FeSbO4 (No. 113) | hybrid DFT (HSE06) | computed direct band gap 3.53 eV | density 6.08 g/cm³; vs observed: FeSbO4 (rutile, P42/mnm): density = 6 g/cm³ (powder)
AgBi2O2I3 (No. 129) | hybrid DFT (HSE06) | computed direct band gap 1.39 eV
CsTl4F5 (P-1) | hybrid DFT (HSE06) | computed direct band gap 4.22 eV
NaMnAs (No. 189) | DFT (r2SCAN) | computed direct band gap 0.16 eV
Na4Co3O8 (No. 1) | r²SCAN+U | computed direct band gap 0.74 eV
Ba4MgSb2Te2 (P-4m2) | hybrid DFT (HSE06) | computed direct band gap 0.42 eV | density 4.91 g/cm³
Gd3(OH)3S3·H2O (No. 8) | r²SCAN+rVV10 | computed direct band gap 2.80 eV
CuSi2P3 (Cc) | hybrid DFT (HSE06) | computed direct band gap 0.98 eV
CuFeF6 (No. 102) | DFT (r2SCAN) | computed direct band gap 1.13 eV
K2B12H12 (No. 202) | r²SCAN+rVV10 | computed direct band gap 6.24 eV
T′-Pr2CuO4 | hybrid DFT (HSE06) (remark: 4f levels left out) | computed direct band gap 2.68 eV
Li2OsNbO6 (No. 34) | DFT (r2SCAN) | computed direct band gap 1.33 eV